Crystal  Symmetry  Functional  Result
K2PdBrCl3  Amm2, #38  r²SCAN+rVV10 shifted to the HSE06 gap  refractive index at long wavelengths 1.77; electronic permittivity 3.13; refractive index at 589 nm 1.82; birefringence at long wavelengths 0.243; birefringence at 589 nm 0.290; onset of direct absorption at 1 per μm 3.82 eV
C6H12N2O3  P-1, #2  r²SCAN+rVV10 shifted to the HSE06 gap  refractive index at long wavelengths 1.60; electronic permittivity 2.57; refractive index at 589 nm 1.62; birefringence at long wavelengths 0.120; birefringence at 589 nm 0.130; Abbe number 54